r2SCAN+rVV10 gives the band of the O-H stretch of weakly hydrogen-bonded OH bonded to Hf and Si (one mode per cell) at the reacting site before the step (O)2HfCl2* + H2O → (O)2HfCl(OH)* + HCl (earlier: HfCl4 binds at O-H and loses Cl as HCl, then the grafted group loses Cl as HCl to another O-H) on amorphous SiO$_2$ with a surface OH density of 4.1 nm⁻² (slab model with a cell area of 1.5 nm²) (remark: such values missed their lab check in r2SCAN+rVV10; one small patch, and a learned potential made the glass) a ν̃_harm of 3645 cm⁻¹ and a harmonic wavenumber ν̃ of the deuterated analogue (D instead of H) of 2654 cm⁻¹. r2SCAN predicts that the C–C complex (C$_\text{i}$–C$_\text{i}$) in carbon (space group Fd$\bar{3}$m, No. 227) (charge -1, C1 symmetry, local vibrational mode: the 2nd highest of 9 found about its light atoms) has a ν$_{harm}$ of 1837 cm⁻¹ and a harmonic frequency with both ¹²C atoms of the defect replaced by ¹³C of 1827 cm⁻¹. rev-vdW-DF2 predicts that the band of the bend of SiH bonded to two Ge and Si (the higher in wavenumber of 2 such; one mode per cell) at the reacting site after the step SiH2* → SiH* + H* (bridging neighbouring atoms of two dimers in one row (Ge and Ge)) on otherwise clean Si(001)-2×1 (2.4 nm² cell) (remark: the product may have lower forms) has a ν̃_harm of 588 cm⁻¹. PBEsol at r2SCAN's lattice predicts that C at the As position (C$_\text{As}$) in aluminium arsenide (charge -1, Td symmetry, local vibrational mode: the 2nd highest of 4, mostly of atoms other than the defect's C, 3-fold degenerate, in a phonon gap) (remark: its lab check passed, but had no case like this) has a harmonic frequency calculated in the 64-atom host supercell with one k-point of 305 cm⁻¹. PBEsol predicts that the band of the bend of NH bonded to two Si (the 3rd highest in wavenumber of 3 such; one mode per cell) at the reacting site after the step N-H* + Si(nPr)Cl3 → N-Si(nPr)Cl2* + HCl on β-Si$_3$N$_4$(0001) surface terminated with 6.0 NH$_2$ and 6.0 NH per nm² (slab model with a cell area of 1.5 nm²) (remark: such values missed their lab check in r2SCAN+rVV10; the product may have lower forms) has a ν̃_harm of 967 cm⁻¹. rev-vdW-DF2 predicts that the band of the Hf-O stretch of O bonded to C and Hf (mixed with the motion of the slab's own bonds; skeletal bend at Al bonded to six O; 2 modes per cell) at the reacting site after the step O-H* + Hf(OMe)4 → O-Hf(OMe)3* + MeOH on hydroxylated α-Al2O3(0001), with 15.3 bridging OH per nm² (1.4 nm² cell) (remark: such values missed their lab check in r2SCAN+rVV10; the product may have lower forms; less sure, as it couples to atoms that were held) has an intensity-weighted mean harmonic frequency of 426 cm⁻¹. r2SCAN gives the vacancy–N complex (V$_\text{Y}$–N$_\text{O}$) in C-type yttrium sesquioxide (charge +1, C1 symmetry, local vibrational mode: the 2nd highest of 3 found about its light atoms, an asymmetric O-N-O stretch) (remark: its lab check passed, but had no case like this; the defect has a further local mode, which wasn't calculated) a ν$_{harm}$ of 848 cm⁻¹ and a harmonic wavenumber after ¹⁴N → ¹⁵N isotopic substitution at the defect N atom of 832 cm⁻¹. r2SCAN+rVV10 predicts that a loss peak (mostly the umbrella of CH3 bonded to Al) in the infrared difference spectrum (after less before, reacting groups only, field normal to the surface, 20 cm-1 line width) of the step O-AlMe(OiPr)* + H2O → O-Al(OH)(OiPr)* + CH4 (earlier: AlMe2(OiPr) monomer binds at O-H and loses Me as CH4) on amorphous InGaZnO4 with 6.9 OH per nm² (1.2 nm² cell) (remark: such values missed their lab check in r2SCAN+rVV10; one small patch, and a learned potential made the glass; the product may have lower forms) has a ν̃_harm of 1213 cm⁻¹. r2SCAN+rVV10 gives the band of the antisymmetric C-H stretch of CH3 bonded to Si (6 modes per cell) at the reacting site after the step SiMe3(NMe2) → SiMe3* + NMe2* on clean Au(111) surface (slab model with a cell area of 1.2 nm²) (remark: such values missed their lab check in r2SCAN+rVV10; the real surface's full reconstruction is left out; the product may have lower forms) an intensity-weighted mean harmonic frequency of 3077 cm⁻¹, a 0→1 transition wavenumber (Morse oscillator estimate) of 2948 cm⁻¹ and a harmonic wavenumber ν̃ of the deuterated analogue (D instead of H) of 2275 cm⁻¹. rev-vdW-DF2 gives the band of the rock of CH3 bonded to N (mixed with the antisymmetric deformation of CH3 bonded to N; the highest in wavenumber of 3 such; one mode per cell) at the reacting site after the step SiMe3(NMe2) → SiMe3* + NMe2* on bare β-Ga2O3(010) (1.4 nm² cell) (remark: such values missed their lab check in r2SCAN+rVV10; the product may have lower forms) a ν̃_harm of 1205 cm⁻¹. HSE06 at r2SCAN's lattice predicts that the F–Ca complex (F$_\text{i}$–Ca$_\text{Ga}$) in gallium mononitride (charge -2, Cs symmetry, local vibrational mode: the highest of 8 found about its light atoms, mostly of atoms other than the defect's F) (remark: further local modes may be missing) has a ν$_{harm}$ of 821 cm⁻¹. PBEsol at r2SCAN's lattice gives F on O's site next to interstitial H in wurtzite BeO (space group P63mc) (charge -2, Cs symmetry, local vibrational mode: the highest of 3) a harmonic frequency calculated in the 104-atom host supercell with one k-point of 2013 cm⁻¹.